First-principles data

Within r2SCAN+U+rVV10, Tl2VBr4F2 (I4/mmm) is found to have a 4p-projected electron count per Br site in the occupied bands of 5.3, an occupied Br 4p band center relative to the valence band maximum of -1.96 eV, a 2p-projected electron count per F site in the occupied bands of 5.5 and an occupied F 2p band center relative to the valence band maximum of -4.95 eV.

FeNa3Se3 (P21/c) was studied in r²SCAN, where its 3d-projected electron count per Fe site in the occupied bands equals 6.3, its occupied Fe 3d band center relative to the valence band maximum equals -3.65 eV, its 4p-projected electron count per Se site in the occupied bands equals 5.1 and its occupied Se 4p band center relative to the valence band maximum equals -1.71 eV.

Within r²SCAN, FeW2B2 (Immm) is found to have a 5d-projected electron count per W site in the occupied bands of 4.9, a band center ε_5d − EF of occupied W states of -3.83 eV, a 3d-projected electron count per Fe site in the occupied bands of 6.8, a band center ε_3d − EF of occupied Fe states of -2.77 eV, a 2p-projected electron count per B site in the occupied bands of 2.6 and a band center ε_2p − EF of occupied B states of -5.25 eV.

Within r²SCAN, PdAuGa2 (P21/m) is found to have a 4p-projected electron count per Ga site in the occupied bands of 2.1 and a band center ε_4p − EF of occupied Ga states of -4.29 eV.

AlIrRuZr (F-43m) was studied in r²SCAN, where its 3p-projected electron count per Al site in the occupied bands equals 2.2 and its occupied Al 3p band center relative to the valence band maximum equals -3.88 eV.

Within r2SCAN+rVV10, Tl2OHBr (P21/m) is found to have a 6s-projected electron count per Tl site in the occupied bands of 1.8, an occupied Tl 6s band center relative to the valence band maximum of -3.65 eV, a 6p-projected electron count per Tl site in the occupied bands of 0.8, an occupied Tl 6p band center relative to the valence band maximum of -2.83 eV, a 2p-projected electron count per O site in the occupied bands of 4.9 and an occupied O 2p band center relative to the valence band maximum of -2.92 eV.

Within r2SCAN+rVV10, Gd2H2I3Cl (P3m1) is found to have a 5d-projected electron count per Gd site in the occupied bands of 2.0, a 4f-projected electron count per Gd site in the occupied bands of 7.1, an occupied Gd 4f band center relative to the valence band maximum of -4.18 eV, a 1s-projected electron count per H site in the occupied bands of 1.2, an occupied H 1s band center relative to the valence band maximum of -2.38 eV and a 5p-projected electron count per I site in the occupied bands of 5.2.

Ga3Au2Sr3 (Cmcm) was studied in r²SCAN, where its 5d-projected electron count per Au site in the occupied bands equals 9.7, its band center ε_5d − EF of occupied Au states equals -4.81 eV, its 4s-projected electron count per Ga site in the occupied bands equals 1.5, its band center ε_4s − EF of occupied Ga states equals -6.09 eV, its 4p-projected electron count per Ga site in the occupied bands equals 2.8 and its band center ε_4p − EF of occupied Ga states equals -1.88 eV.

Within r2SCAN+rVV10, SnCu2BaSe3S (P1) is found to have a 5p-projected electron count per Ba site in the occupied bands of 6.0, an occupied Ba 5p band center relative to the valence band maximum of -13.03 eV, a 3d-projected electron count per Cu site in the occupied bands of 9.8, an occupied Cu 3d band center relative to the valence band maximum of -1.78 eV, a 5s-projected electron count per Sn site in the occupied bands of 1.3 and an occupied Sn 5s band center relative to the valence band maximum of -8.50 eV.

Ti2Sr2As2OF2 (I4/mmm) was studied in r²SCAN, where its 2p-projected electron count per O site in the occupied bands equals 4.9, its occupied O 2p band center relative to the valence band maximum equals -6.17 eV, its 2p-projected electron count per F site in the occupied bands equals 5.8 and its occupied F 2p band center relative to the valence band maximum equals -6.15 eV.

SrYPt10 (Pmmm) was studied in r²SCAN, where its 4d-projected electron count per Y site in the occupied bands equals 1.8, its band center ε_4d − EF of occupied Y states equals -3.28 eV, its 5d-projected electron count per Pt site in the occupied bands equals 9.0 and its band center ε_5d − EF of occupied Pt states equals -3.32 eV.

Ga3Au4CuCa2 (P-4m2) was studied in r²SCAN, where its 3d-projected electron count per Cu site in the occupied bands equals 9.8, its band center ε_3d − EF of occupied Cu states equals -2.49 eV, its 5d-projected electron count per Au site in the occupied bands equals 9.6, its band center ε_5d − EF of occupied Au states equals -5.18 eV, its 4s-projected electron count per Ga site in the occupied bands equals 1.5 and its band center ε_4s − EF of occupied Ga states equals -6.57 eV.